With VASP (mBJ), we obtain for a 0.9 µm Ga2AsP region doped to a level of 1.5 × 10¹⁶ per cm³ (remark: an upper limit) a log₁₀ J_tun at breakdown of -20 A/cm².

With VASP (mBJ), we obtain for a 1.4 µm Ga3InP4 region doped to a level of 3 × 10¹⁶ per cm³ (remark: an upper limit) a log₁₀ J_tun at breakdown of -20 A/cm².

Calculations on a 10-µm-thick 3C-SiC drift layer with a doping concentration of 1 × 10¹⁶ cm⁻³ with VASP (mBJ) (remark: an upper limit) yield a log₁₀ J_tun at breakdown of -20 A/cm².

With band-to-band tunnelling in the simulated diode, from HSE06-matched PBE bands, we obtain for a 0.5 µm, 1×10¹⁵ cm⁻³ doped InP layer a log₁₀ J_tun at breakdown of -11.3 A/cm².

With Band-to-band tunnelling model with HSE06 gap and PBE momentum matrix elements, we obtain for 2e15 cm-3 doped 3C-GaN of thickness 22 µm (remark: an upper limit) a log₁₀ J_tun at breakdown of -20 A/cm².

Calculations on a 1.55 µm, 1×10¹⁵ cm⁻³ doped Al3GaSb4 layer with band-to-band tunnelling in the simulated diode, from HSE06-matched PBE bands (remark: an upper limit) yield a log₁₀ J_tun at breakdown of -20 A/cm².

With VASP (mBJ), we obtain for 2.5e15 cm-3 doped 3C-BN of thickness 20 µm (remark: an upper limit) a log₁₀ J_tun at breakdown of -20 A/cm².

Calculations on a 10 µm thick 3C-C layer with a doping concentration of 8 × 10¹⁵ cm⁻³ with VASP (PBE) (remark: an upper limit) yield a log₁₀ J_tun at breakdown of -20 A/cm².

Calculations on a 1.4 µm Al4AsSb3 region doped to a level of 3 × 10¹⁶ per cm³ with VASP (mBJ) (remark: an upper limit) yield a log₁₀ J_tun at breakdown of -20 A/cm².

Calculations on 0.6 µm of Al3InP4, doped to 1e15 cm⁻³ with band-to-band tunnelling in the simulated diode, from HSE06-matched PBE bands (remark: an upper limit) yield a log₁₀ J_tun at breakdown of -20 A/cm².

Calculations on a 0.95 µm GaInP2 region doped to a level of 3 × 10¹⁶ per cm³ with band-to-band tunnelling in the simulated diode, from HSE06-matched PBE bands yield a log₁₀ J_tun at breakdown of -16.3 A/cm².

Calculations on a 10-µm-thick 3C-SiC drift layer with a doping concentration of 4 × 10¹⁶ cm⁻³ with VASP (mBJ) (remark: an upper limit) yield a log₁₀ J_tun at breakdown of -20 A/cm².

With VASP (mBJ), we obtain for a 0.95 µm, 1×10¹⁵ cm⁻³ doped AlGa3As4 layer (remark: an upper limit) a log₁₀ J_tun at breakdown of -20 A/cm².

Calculations on a 0.92 µm, 1×10¹⁵ cm⁻³ doped Ga4As3P layer with VASP (mBJ) (remark: an upper limit) yield a log₁₀ J_tun at breakdown of -20 A/cm².

Calculations on 10 µm of 2H-BP, doped to 6e15 cm⁻³ with VASP (PBE) (remark: an upper limit) yield a log₁₀ J_tun at breakdown of -20 A/cm².

With VASP (PBE), we obtain for a 10 µm, 2 × 10¹⁵ cm⁻³ doped 4H-BN epilayer (remark: an upper limit) a log₁₀ J_tun at breakdown of -20 A/cm².